Calculated properties

formula & space group & system & method & remark & result \\
\hline
gas-phase reaction WCl2(OiPr)4 → WCl2(OiPr)3 + OiPr & - & - & a collision-limit estimate on PBE0-D3(BJ) & not checked against measurements & log₁₀ of the upper-bound high-pressure-limit rate coefficient in s⁻¹ at 400 °C -2.9 \\
Pd segregated at the Σ3 (112)[1-10] symmetric tilt grain boundary in fcc Rh & - & most stable site, one solute atom per 0.71 nm² & r2SCAN & - & shortest Pd-Rh distance from the solute 2.67 Å; Bader partial charge of the Pd impurity atom -0.07 e; V_Vor(Pd solute) 15.2 Å^3 \\
RhAl & Pm-3m & Mn migration by the vacancy mechanism, on Rh's site, paired with a vacancy of Rh, rich limits set by the pure elements or spontaneous vacancies, ignoring other compounds & PBEsol on r2SCAN geometries & the same calculation in r2SCAN missed its lab check; an upper bound; diffusion in real samples may be far faster & activation energy of diffusion with equilibrium vacancies, Rh-rich 5.37 eV; activation energy of diffusion with equilibrium vacancies, Al-rich 3.43 eV \\
Si substituting for Al at the coincidence interface of Al3Sc(111) with Si-terminated 3C-SiC(111) & - & one solute atom per 1.16 nm², matched at 4:13 surface cells, rotated by 13.9°, SiC strained by 4.1% and 4.1% & r2SCAN & not checked against measurements; an idealized interface, with no sites tried inside the SiC; the conductor would break within itself first; includes a transfer of charge that parted faces wouldn't have & E_seg at the SiC fracture surface vs. a bulk Al3Sc substitutional site (negative = bound) 0.15 eV \\